Simulation summary

Calculations on Ru3RhAl4(100) surface [I4/mmm] (6.3 Å slab) with HISS (remark: doubtful: it includes the strain energy of another functional's geometry) yield a surface energy of 2.56 J/m².
With DFT (PBEsol), we obtain for HgGeSb2(110) surface [I-42d] (4.5 Å slab) a surface energy of 0.37 J/m².